Computed values

Q: What does r²SCAN give for HfRuPtZn (space group F-43m, No. 216)?
A: The real permittivity ε′ at 633 nm is -1.2 and the imaginary relative permittivity (2nk) at 633 nm is 15.